Simulation summary

With r2SCAN, we obtain for MgN0.26O0.61/InGaAs2 (remark: a learned potential made the glass; this method failed its lab check) a dielectric film density of 2.766 g/cc and an insulator ε∞ of 3.708.
With r2SCAN, we obtain for Ga0.9Sc0.1O1.5/4H-SiC (remark: a learned potential made the glass) a dielectric film density of 4.796 g/cc and an insulator ε∞ of 3.409.
With r2SCAN, we obtain for Lu0.8Si0.2O1.6/GaN (remark: a learned potential made the glass) a dielectric film density of 7.930 g/cc and an insulator ε∞ of 3.351.
With r2SCAN, we obtain for amorphous Zr0.9P0.1O2.05 on Ge (remark: a learned potential made the glass; this method failed its lab check) a dielectric film density of 4.773 g/cc and an insulator ε∞ of 4.103.